{"compound": "amorphous SiO2 with 2.1 OSiMe3 and 2.1 OH per nm²", "system": "C atom (in C2H4O2; bonded to 2 O and C, and to C of the surface) of reacted acetic acid (turned into C3H7O2 (with CH3 from the slab, on Si)), coverage 0.69 per nm²", "method": "r2SCAN on r2SCAN+rVV10 geometries", "remark": "one small patch, and a learned potential made the glass; the surface is metastable, as it has a lower form; other products may be lower", "C Bader charge (ground state) [e]": 1.06, "Bader charge on C in the core-hole state, including the charge of the hole [e]": -0.06, "number of electrons gained by the adsorbate on core-hole formation from Bader analysis, which overestimates the charge transfer": 0.63}